Simulation summary

## ordered CaZr0.5Ti0.5As2 (P2/m)
DFT (r2SCAN) results
occupied As 4p band center relative to the Fermi level: -2.51 eV

## K4Ce3InSe8 (R-3m)
r2SCAN+rVV10 results
occupied In 5s band center relative to the Fermi level: -6.08 eV
5p orbital population per In atom (occupied states): 1.5
4p orbital population per Se atom (occupied states): 4.8
occupied Se 4p band center relative to the Fermi level: -2.59 eV

## Na2PuZrTe4 (P2/m)
r2SCAN+rVV10 results
occupied Te 5s band center relative to the Fermi level: -11.45 eV
5p orbital population per Te atom (occupied states): 4.6
occupied Te 5p band center relative to the Fermi level: -3.06 eV

## CsPtUSe3 (Cmcm)
r2SCAN+rVV10 results
occupied U 5f band center relative to the Fermi level: -0.80 eV
4p orbital population per Se atom (occupied states): 4.4
occupied Se 4p band center relative to the Fermi level: -3.20 eV

## CsCuAm2Se4 (Cmcm)
r2SCAN+rVV10 results
occupied Am 5f band center relative to the Fermi level: -0.66 eV
4p orbital population per Se atom (occupied states): 4.6
occupied Se 4p band center relative to the Fermi level: -2.64 eV

## Y8Ge3SeS4 (R-3m)
DFT (r2SCAN) results
occupied Se 4p band center relative to the Fermi level: -4.76 eV
3p orbital population per S atom (occupied states): 4.7
occupied S 3p band center relative to the Fermi level: -4.97 eV

## GdAs (Fm-3m)
r2SCAN+rVV10 results
occupied As 4p band center relative to the Fermi level: -2.09 eV

## MnScCr2Se6 (R3)
DFT (r2SCAN) results
occupied Se 4p band center relative to the Fermi level: -3.02 eV

## Y2Sc2CSb2 (I4/mmm)
DFT (r2SCAN) results
occupied Sb 5s band center relative to the Fermi level: -10.16 eV
5p orbital population per Sb atom (occupied states): 3.9
occupied Sb 5p band center relative to the Fermi level: -3.41 eV

## CaGe2As2 (P42mc)
DFT (r2SCAN) results
occupied As 4p band center relative to the Fermi level: -3.20 eV

## InTe2 (Cmcm)
r2SCAN+rVV10 results
occupied Te 5p band center relative to the Fermi level: -2.55 eV

## NaNiUSe3 (Cmcm)
DFT (r2SCAN) results
occupied Se 4p band center relative to the Fermi level: -3.22 eV

## SrInSnBi (Pmmm)
r2SCAN+rVV10 results
occupied Sn 5p band center relative to the Fermi level: -2.37 eV
6s orbital population per Bi atom (occupied states): 1.8
occupied Bi 6s band center relative to the Fermi level: -10.88 eV
6p orbital population per Bi atom (occupied states): 3.5
occupied Bi 6p band center relative to the Fermi level: -2.49 eV

## LaIrP2 (R-3m)
DFT (r2SCAN) results
occupied P 3p band center relative to the Fermi level: -4.14 eV

## Y5Bi4P (I4/m)
r2SCAN+rVV10 results
occupied P 3p band center relative to the Fermi level: -2.71 eV

## La4SiSeS2 (P2/m)
r2SCAN+rVV10 results
occupied Se 4p band center relative to the Fermi level: -4.11 eV
3p orbital population per S atom (occupied states): 4.6
occupied S 3p band center relative to the Fermi level: -4.37 eV

## CrSnSe2 (P21/m)
r2SCAN+rVV10 results
occupied Se 4p band center relative to the Fermi level: -3.12 eV

## Rb2Tl2Br5 (Ima2)
r2SCAN+rVV10 results
occupied Br 4p band center relative to the Fermi level: -2.53 eV

## MnNpSe3 (Cmcm)
DFT (r2SCAN) results
occupied Se 4p band center relative to the Fermi level: -2.96 eV

## SrLa2As2 (P4/mbm)
r2SCAN+rVV10 results
occupied As 4p band center relative to the Fermi level: -2.49 eV

## Ag4Bi3GeTe8 (R-3m)
r2SCAN+rVV10 results
occupied Ge 4s band center relative to the Fermi level: -7.44 eV
4p orbital population per Ge atom (occupied states): 2.2
5s orbital population per Te atom (occupied states): 1.9
occupied Te 5s band center relative to the Fermi level: -11.14 eV
5p orbital population per Te atom (occupied states): 4.4
occupied Te 5p band center relative to the Fermi level: -2.73 eV

## EuCoAs2 (Cmcm)
DFT (r2SCAN) results
occupied As 4s band center relative to the Fermi level: -11.44 eV
4p orbital population per As atom (occupied states): 3.5
occupied As 4p band center relative to the Fermi level: -3.75 eV

## Sr2Pd3SnAs4 (P-4m2)
DFT (r2SCAN) results
occupied As 4s band center relative to the Fermi level: -11.32 eV
4p orbital population per As atom (occupied states): 3.8
occupied As 4p band center relative to the Fermi level: -3.62 eV

## La2Ni3ZnAs4 (P-4m2)
DFT (r2SCAN) results
occupied Zn 3d band center relative to the Fermi level: -8.34 eV
4s orbital population per As atom (occupied states): 1.6
occupied As 4s band center relative to the Fermi level: -11.85 eV
4p orbital population per As atom (occupied states): 3.8
occupied As 4p band center relative to the Fermi level: -4.20 eV